First-principles data

According to PBE+D3(BJ), PtSnSSe3 in P3m1 (remark: doubtful) has a density of states within about 0.2 eV of the Fermi level of 0.087 states/eV per atom. According to HSE, ordered Cd0.5Zn0.5O in P3m1 has a calculated band gap of 1.08 eV. At the GGA-PBEsol level, TaW5CN5 in P3m1 shows a formation energy of -0.09 eV/atom. According to LDA, MnGeO2 in C2/m (remark: doubtful: it includes the strain energy of another functional's geometry) has a formation energy of -1.24 eV/atom.